DFT results

Formula, Space group, Case, Functional, Volume [Å³/atom]
trigonal LaAl₂B₂, P3̄m1, -, r2SCAN+D3(BJ), 16.3
orthorhombic CdCuSb₂, Amm2, -, r2SCAN meta-GGA, 25.2
trigonal Sc₂HfN₃, P3̄m1, -, r2SCAN+SOC, 11.4
BaRuIrAs2, I-4m2, -, r2SCAN meta-GGA, 21.6
tetragonal Li₂GaAlO₄, I4̄, -, TM, 10.4
tetragonal Mg₂Cd₃Se₅, I4̄m2, (001) in-plane biaxial strain of -0.5%, r2SCAN meta-GGA, 27.7
orthorhombic Li₃Lu₂ScPt₃Ge₃, Imm2, -, HSE06 hybrid DFT, 16.1
Sr2BaPbS4, P2/m, -, r2SCAN meta-GGA, 28.8